Simulation summary

DFT-r2SCAN run on LaRu2Al2B (P4/mmm) finished: La RMS displacement per axis at 0 K = 0.035 Å, Ru RMS displacement per axis at 0 K = 0.032 Å, Al RMS displacement per axis at 0 K = 0.049 Å, B RMS displacement per axis at 0 K = 0.058 Å
DFT-r2SCAN run on Pb8ZnB6O18 (#148) finished: Pb RMS displacement per axis at 0 K = 0.038 Å, Zn RMS displacement per axis at 0 K = 0.044 Å, B RMS displacement per axis at 0 K = 0.056 Å, O RMS displacement per axis at 0 K = 0.066 Å